First-principles data

1. hafnium tin oxide HfSnO4 [#65]: the Bethe-Salpeter equation (on r2SCAN's bands) Eb^BSE (lowest singlet exciton) 0.286 eV, energy of the first non-dark singlet exciton relative to the lowest singlet 279 meV
2. Sc2GeO5 [C2/c], gap: G0W0: the Bethe-Salpeter equation (on r2SCAN's bands) Eb^BSE (lowest singlet exciton) 1.160 eV, first bright exciton energy above S1 0.000 meV, energy of the first non-dark singlet exciton relative to the lowest singlet 0.000 meV, total oscillator strength of the lowest bright exciton 0.49 per nm³, oscillator strength f of the lowest-energy bright exciton, maximized over light polarization 1.5 per nm³, energy of the lowest singlet exciton relative to the lowest triplet 87.0 meV